DFT results

(101) face of α-cristobalite (SiO2) bearing 4.9 single silanol groups per square nanometer, reaction O-[C3H9Si]* + MoO2Cl2 → O-MoOCl2(O[C3H9Si])* at a full inhibitor layer of (dimethylamino)trimethylsilane (bound by SiMe3(NMe2) + H* → SiC3H9* + C2H7N; 2.5 per nm²), simulation cell cross-section 1.63 nm² by rev-vdW-DF2//r²SCAN+rVV10 (remark: not checked against measurements) -> transition-state energy (relative to the separated reactants) 1.60 eV, activation barrier (from the adsorbed state) 1.90 eV, reaction energy (from the separated reactants to the adsorbed products) -0.34 eV